[r2SCAN+rVV10] substrate-free Hf0.5Zr0.5O2 film 8 cation layers thick, cut parallel to the (110) plane of the monoclinic P21/c crystal, cations ordered in alternating Hf and Zr planes, 1 HCl per surface, in-plane cell area 38 Å² (remark: not checked against measurements; sensitive to the arrangement of H): out-of-plane distance between metal-ion layers 7 and 8, numbered from the termination with the higher vacuum level = 1.399 Å